Computed values

Compound, Space group, System, Functional, Remark, Result
the reaction TiCp2* → Ti(Cp)* + (Cp)* on Si-terminated C54-TiSi2(111), -, -, harmonic transition-state theory on r2SCAN+rVV10//rev-vdW-DF2, the same calculation in rev-vdW-DF2 missed its lab check on barriers; DFT didn't follow the whole path, log10(k_f/s⁻¹) at 200 °C 1.5; log10(k_f/s⁻¹) at 300 °C 3.4; log10(k_f/s⁻¹) at 400 °C 4.7
monoclinic zirconia, P2_1/c, "point defect S_O, O site type: 3 × Zr at mean 2.09 Å, spin polarization 0 μB at q = +6 and 1 μB at q = +5, metastable minimum used for q = +5", DD-r2SCAN, it has rearranged away from the named sites; one charge is never the lowest (negative U); an unsure charge correction, ΔQ (+6/+5) 1.89 amu^½ Å; largest atomic displacement between the +6 and +5 charge states 0.14 Å
free-standing puckered SnS ML with Sb at one Sn site, -, -, r2SCAN+rVV10, -, most stable charge state for E_F at midgap 1 e
InGaZnO4 (amorphous), -, "Zn atom (bonded to 4 O; 3.87 Å from the defect) at an O vacancy holding two H (charge 0; as two H on metals; the missing O was bonded to 3 In and 1 Zn; nearest metals In at 1.8 Å, Zn at 2.0 Å, In at 2.2 Å, In at 2.6 Å and Ga at 3.5 Å)", r²SCAN, not checked against measurements; a learned potential made the glass; includes a lasting rearrangement of the glass; with the core hole its sign may differ, initial-state Zn 1s core-level shift (CLS) from the mean Zn binding energy in the defect-free film 0.12 eV; initial-state chemical shift of the Zn 1s XPS binding energy from the same atom's defect-free value -0.09 eV
monoclinic HfO2, P21/c, "interstitial K, in the lowest form on its migration path", GGA-PBEsol, a rival form or path lies close; not checked against measurements, "lowest principal value of the defect elastic dipole, q = +1, Fermi energy at the valence-band maximum (expansion positive) 9.7 eV; elastic dipole P_mid (intermediate eigenvalue, positive for outward expansion of the crystal), charge +1, E_F = VBM 19.9 eV; P_max(q = +1, E_F = E_VBM), largest eigenvalue of the elastic dipole tensor (positive = expansion) 20.9 eV"
Ge–O scission by OH⁻(aq) in the GeF3-OSiH3 cluster representing the oxide of SiGe, -, "microsolvated by 3 extra waters, 1 mol/L etchant, associative route", LC-ωPBE-D3(BJ)/SMD//B3LYP-D4, "this method missed its lab check; rough, as its top isn't a saddle", Gibbs energy of activation at 25 °C taken as the largest increase from the reactants or any preceding minimum 42.0 kJ/mol; lg(k/s⁻¹) per bond from Eyring theory at 25 °C and c(etchant) = 1 mol/L 5.4
Cu/C/Cu sandwich with fcc (001) leads and an C coverage of 7 atoms/nm², -, "written bottom/top, parallel close-packed rows", r²SCAN, an idealized interface, carbon net Bader charge per unit area -3.6 e/nm²
Al2O3 on cation-terminated In0.5Ga0.5As(001), -, O atom (bonded to 3 Al at 1.77 to 2.12 Å; 2.8 Å from the defect's centre; 2.7 Å into the amorphous Al2O3 from the interface) at an O vacancy (charge 0; 3.3 Å into the amorphous Al2O3 from the interface) in a stack, HSE, one small model of the interface; the alloy is an ordered stand-in, O IAO charge (ground state) -0.90 e
(101)-oriented α-cristobalite SiO2 with a single-silanol surface concentration of 4.9 × 10¹⁴ cm⁻², -, "O atom (in a molecule with no bond to the surface; bonded to C; accepting 2 H bonds from O) of intact adsorbed acetone, adsorption density 0.61 nm⁻²", r2SCAN ΔSCF on r2SCAN+rVV10 geometries, "its lab check passed, but had no case like this", "O 1s BE (vs. E_vac of the adsorbate-free surface, one-point calibration to experiment) 538.40 eV; E_B(O 1s) − E_B(substrate O 1s) 0.43 eV; O 1s CLS in the initial-state approximation, relative to the substrate peak 0.56 eV; final-state relaxation term in BE(O 1s) − BE(substrate O 1s) -0.13 eV"
w-GaN:Dy with Dy at 33.3% of cation sites, -, "fully relaxed Ga32Dy16N48 supercell, one special quasi-random structure", GGA-PBEsol, the same calculation in r2SCAN+rVV10 missed its lab check, "high-frequency dielectric constant perpendicular to the c axis 6.65; ε_∞,∥ 6.74"
4-layer stack of H-MoTe2 in AbA BcB CbC BcB stacking, -, "stacking sequence read from the bottom up, capital letters denote anions", LDA, not checked against measurements, "vertical distance between the adjacent surface atomic planes of layers 1 and 2, counted from the bottom 3.335 Å; vertical distance between the adjacent surface atomic planes of layers 2 and 3, counted from the bottom 3.291 Å; vertical distance between the adjacent surface atomic planes of layers 3 and 4, counted from the bottom 3.285 Å"
a Si dangling bond (backed by three O) with added Cl near the interface of SiO2 on Si(110), -, 4.3 Å into the amorphous SiO2 from interface 2, HSE, one site in one model, "net spin moment of the cell at charge 0 0.00 Bohr magnetons; d_min of the Cl atom (bond to Si, q = 0) 2.006 Å; intrinsic atomic orbital (IAO) partial charge of Cl in charge state 0 -0.27 e"
surface reaction CH3OH(ad) → CH2OH(ad) + H(ad) on ethylbenzene-modified Ru(10-15) (1.8 molecules nm⁻²), -, "1.69 nm² cell, PhEt: ethylbenzene", optB88-vdW//rev-vdW-DF2, not checked against measurements, reaction energy for separately adsorbed reactants and products -0.25 eV
H-terminated Si0.5Ge0.5(100)-(2×1) (one H per dimer atom), -, "reaction Si-H* + Ge2H6 → Si-GeH2(GeH3)* + H2, surface cell area 1.22 nm², p = 10 Pa", transition-state theory on ωB97M-V//r2SCAN+rVV10, r2SCAN+rVV10 missed its lab check on sticking probabilities; one random arrangement of the alloy; with estimated vibrations, "log10(r_net / s⁻¹) per site at 150 °C, competing reactions neglected -24.3; log10(r_net / s⁻¹) per site at 250 °C, competing reactions neglected -19.5; log10(r_net / s⁻¹) per site at 350 °C, competing reactions neglected -16.2; log10(r_net / s⁻¹) per site at 450 °C, competing reactions neglected -13.8"
amorphous Al2O3 with a surface OH density of 7.2 nm⁻², -, "surface O atom (bonded to 3 Al; accepting an H bond from O; 2.9 Å below the adsorbate-free surface's top heavy atom) beside intact adsorbed InMe3, adsorption density 0.90 nm⁻²", r2SCAN+rVV10, "one small patch, and a learned potential made the glass; the surface is metastable, as it has a lower form; at best metastable, as a reacted form is lower; a bond of the surface opens", minimum bond distance r_min(O–Al) 1.80 Å; largest bond length d(O–Al) 1.94 Å; H···acceptor distance of the hydrogen bond accepted from O 1.59 Å
"bare CoSi2(111), ending in a Si-Co-Si trilayer", -, "F atom (in C2F3O; bonded to C; one of 3 alike) of reacted CF3COOH (split into OH (on Co and Si) and C2F3O (on Co and Si)), coverage 0.91 per nm²", r2SCAN ΔSCF on r2SCAN+rVV10 geometries, "its lab check passed, but had no case like this; other products may be lower", BE(F 1s) relative to the Fermi edge with single-line experimental calibration 687.14 eV
HfO2 in the polar orthorhombic Pca2_1 structure doped with Si at 6.25% of cation sites and containing uncompensated O vacancies at 3.12% of O sites, -, "fully relaxed, one Hf30Si2O62 SQS, uniform shift-across (SA) switching path through Pbcm, O passing through the cation planes", GGA-PBEsol, not checked against measurements, polarization switching barrier 185.2 meV per formula unit; E_reversed − E_initial (dopants fixed in place) 29.2 meV per formula unit; P_sp (half the switching charge along c) 77.4 μC/cm²
"TiN(111) slab capped by a complete O plane in place of the next N plane, with one O–H bond per three capping O atoms", -, "C atom (bonded to H and 2 C; one of 5 alike) of intact adsorbed benzaldehyde, adsorption density 1.08 nm⁻²", RPBE ΔSCF on r2SCAN+rVV10 geometries, "its lab check passed, but had no case like this; an idealized termination; a bond of the surface opens", BE(C 1s) relative to the Fermi edge with single-line experimental calibration 284.34 eV
BHF adsorbed on the Rh (111) facet, -, -, optB88-vdW//rev-vdW-DF2, "the same calculation in rev-vdW-DF2 missed its lab check; some starts fell apart, so it may be short-lived", "formation energy (gas-phase references: BH3, HF, H2) -2.23 eV"
iridium (Ir), Fm-3m, Ag substituting for Ir at the unstable stacking fault for 1/6[11-2] slip on (111), RPBE on r2SCAN geometries, not checked against measurements, "ΔE_seg (site adjacent to the fault plane, nearest position, negative = segregation favored) -0.297 eV"
"CH4 adsorbed on Si(100)-(2×1), with one H on each dimer atom", -, "coverage 0.85 per nm², intact", r2SCAN+rVV10, -, closest nonbonded contact between adsorbate C and surface H 3.02 Å; largest change in d(C–H) from the free to the adsorbed molecule 0.002 Å
isolated N⁰–Au⁰ atom pair, -, "head-on impact, CM-frame energies, lowest electronic state obtained", scalar-relativistic r2SCAN, not checked against measurements, distance of closest approach at 1000 eV 0.4749 Å; distance of closest approach at 3000 eV 0.3186 Å
gaseous ZrO, -, name: zirconium monoxide, ωB97M-V//ωB97X-D3(BJ), not checked against measurements; a ground state's spin is unsure; spin-contaminated, E(neutral) − E(anion) with both at the neutral equilibrium geometry 1.08 eV; adiabatic electron affinity EA_ad 1.12 eV
"gallium zinc oxide (amorphous, 5 Ga per 1 Zn)", -, "Ga atom (bonded to 5 O; 2.49 Å from the defect) at interstitial H (charge +1; as a hydroxyl; nearest metals Ga at 2.5 Å, Ga at 2.5 Å, Zn at 2.5 Å, Zn at 2.5 Å and Ga at 2.6 Å)", LAK on r2SCAN geometries, "such values missed their lab check; a learned potential made the glass; includes a lasting rearrangement of the glass; the sign means little, as η is near 1", ⁷¹Ga quadrupolar coupling constant C_Q -25.4 MHz